First-principles data

Within r²SCAN+rVV10, amorphous In22.2Ge9.6Sn5.2O63 (remark: a learned potential made the glass) is found to have a κ_min (Cahill-Pohl, 300 K) of 0.92 W/mK, a Cahill minimum lattice thermal conductivity κ_min at high temperature of 1.0 W/mK, a speed of sound (longitudinal) of 5.12 km/s and a S-wave velocity of 2.54 km/s.
amorphous Mg19Al14.7B6Si3.4O56.9 was studied in r²SCAN+rVV10 (remark: a learned potential made the glass), where its κ_min (Cahill-Pohl, 300 K) equals 1.3 W/mK, its Cahill minimum lattice thermal conductivity κ_min at high temperature equals 1.7 W/mK, its speed of sound (longitudinal) equals 7.38 km/s and its S-wave velocity equals 4.02 km/s.
amorphous Sb19As12Te38Se31 was studied in r²SCAN+rVV10 (remark: a learned potential made the glass; its conductivities tend to be high), where its κ_min (Cahill-Pohl, 300 K) equals 0.24 W/mK, its Cahill minimum lattice thermal conductivity κ_min at high temperature equals 0.24 W/mK, its speed of sound (longitudinal) equals 2.16 km/s and its S-wave velocity equals 1.14 km/s.
Within r²SCAN+rVV10, amorphous Ti14.8Ge10.6Ta6.8O67.8 (remark: a learned potential made the glass) is found to have a κ_min (Cahill-Pohl, 300 K) of 0.90 W/mK, a Cahill minimum lattice thermal conductivity κ_min at high temperature of 0.99 W/mK, a speed of sound (longitudinal) of 4.72 km/s and a S-wave velocity of 2.66 km/s.
amorphous Ga15.1Sn15.1Zn8.5O61.3 was studied in r²SCAN+rVV10 (remark: a learned potential made the glass), where its κ_min (Cahill-Pohl, 300 K) equals 1.0 W/mK, its Cahill minimum lattice thermal conductivity κ_min at high temperature equals 1.2 W/mK, its speed of sound (longitudinal) equals 5.40 km/s and its S-wave velocity equals 2.80 km/s.
amorphous Zn77Ge13W10 oxide was studied in r²SCAN+rVV10 (remark: a learned potential made the glass), where its κ_min (Cahill-Pohl, 300 K) equals 0.87 W/mK, its Cahill minimum lattice thermal conductivity κ_min at high temperature equals 0.97 W/mK, its speed of sound (longitudinal) equals 4.70 km/s and its S-wave velocity equals 2.29 km/s.
Within r²SCAN+rVV10, amorphous Si33Te49Se18 (remark: a learned potential made the glass; its conductivities tend to be high) is found to have a κ_min (Cahill-Pohl, 300 K) of 0.23 W/mK, a Cahill minimum lattice thermal conductivity κ_min at high temperature of 0.24 W/mK, a speed of sound (longitudinal) of 2.17 km/s and a S-wave velocity of 1.19 km/s.
Within r²SCAN+rVV10, amorphous Ti65Bi20Pb15 oxide (remark: a learned potential made the glass) is found to have a κ_min (Cahill-Pohl, 300 K) of 0.81 W/mK, a Cahill minimum lattice thermal conductivity κ_min at high temperature of 0.88 W/mK, a speed of sound (longitudinal) of 4.35 km/s and a S-wave velocity of 2.29 km/s.
Within r²SCAN+rVV10, amorphous Si19.9B14.8Li2.2O63.1 (remark: a learned potential made the glass) is found to have a κ_min (Cahill-Pohl, 300 K) of 0.97 W/mK, a Cahill minimum lattice thermal conductivity κ_min at high temperature of 1.1 W/mK, a speed of sound (longitudinal) of 5.01 km/s and a S-wave velocity of 2.99 km/s.
amorphous C:H (91 at.% C and 9 at.% H, mass density 3.464 g cm⁻³) was studied in r²SCAN+rVV10 (remark: a learned potential made the glass; the glass is under strong stress), where its κ_min (Cahill-Pohl, 300 K) equals 1.8 W/mK, its Cahill minimum lattice thermal conductivity κ_min at high temperature equals 7.2 W/mK, its speed of sound (longitudinal) equals 17.4 km/s and its S-wave velocity equals 11.0 km/s.
amorphous arsenic-selenium-sulfur (34 at.% As, 32 at.% Se and 34 at.% S) was studied in r²SCAN+rVV10 (remark: a learned potential made the glass; its conductivities tend to be high), where its κ_min (Cahill-Pohl, 300 K) equals 0.28 W/mK, its Cahill minimum lattice thermal conductivity κ_min at high temperature equals 0.29 W/mK, its speed of sound (longitudinal) equals 2.33 km/s and its S-wave velocity equals 1.21 km/s.
Within r²SCAN+rVV10, amorphous arsenic-selenium (7 at.% As and 93 at.% Se) (remark: a learned potential made the glass; its conductivities tend to be high) is found to have a κ_min (Cahill-Pohl, 300 K) of 0.22 W/mK, a Cahill minimum lattice thermal conductivity κ_min at high temperature of 0.23 W/mK, a speed of sound (longitudinal) of 1.95 km/s and a S-wave velocity of 1.03 km/s.
Within r²SCAN+rVV10, amorphous Si19.3Ca8.3B5.3Al4.9O62.2 (remark: a learned potential made the glass) is found to have a κ_min (Cahill-Pohl, 300 K) of 1.0 W/mK, a Cahill minimum lattice thermal conductivity κ_min at high temperature of 1.2 W/mK, a speed of sound (longitudinal) of 5.56 km/s and a S-wave velocity of 3.23 km/s.
amorphous SiBN:H (23 at.% Si, 42 at.% B, 12 at.% N and 23 at.% H, mass density 1.703 g cm⁻³) was studied in r²SCAN+rVV10 (remark: a learned potential made the glass), where its κ_min (Cahill-Pohl, 300 K) equals 1.3 W/mK, its Cahill minimum lattice thermal conductivity κ_min at high temperature equals 1.6 W/mK, its speed of sound (longitudinal) equals 7.21 km/s and its S-wave velocity equals 4.32 km/s.
amorphous La51Ta49 oxide was studied in r²SCAN+rVV10 (remark: a learned potential made the glass), where its κ_min (Cahill-Pohl, 300 K) equals 0.72 W/mK, its Cahill minimum lattice thermal conductivity κ_min at high temperature equals 0.77 W/mK, its speed of sound (longitudinal) equals 4.17 km/s and its S-wave velocity equals 2.09 km/s.
Within r²SCAN+rVV10, amorphous arsenic-antimony-selenium (28 at.% As, 36 at.% Sb and 36 at.% Se) (remark: a learned potential made the glass; its conductivities tend to be high) is found to have a κ_min (Cahill-Pohl, 300 K) of 0.29 W/mK, a Cahill minimum lattice thermal conductivity κ_min at high temperature of 0.30 W/mK, a speed of sound (longitudinal) of 2.47 km/s and a S-wave velocity of 1.32 km/s.